Calculated properties

* yttrium monoaluminate [R32]: vdW-DF-cx average electron effective mass 0.47 m_e